Crystal, System, Method, Remark, Result
gas-phase ion-pair formation e⁻ + LaCp2(SiH3) → LaCp(SiH3)⁺ (rearranged) + Cp⁻ + e⁻, -, B2GP-PLYP-D3(BJ)//ωB97X-D3(BJ), not checked against measurements, thermochemical threshold energy at 0 K 7.66 eV
Pca2₁ Hf0.5Zr0.5O2 with an uncompensated oxygen-vacancy concentration of 3.12% of the O sublattice, "(111) film at 0% biaxial strain, one quasi-random Hf16Zr16O62 cell, uniform polarization reversal with the polar and spacer layers swapping roles", r2SCAN+rVV10, -, volume per cation site (at the transition state) 33.42 Å³; calculated band gap (at the transition state) 1.36 eV